| crystal | space group | system | theory | density of electronic states g(E) within roughly 0.2 eV on either side of the Fermi level [states/eV per atom] |
|---|---|---|---|---|
| orthorhombic HfTi3N2(010) surface | No. 38 | 13.9 Å slab | PBEsol | 0.691 |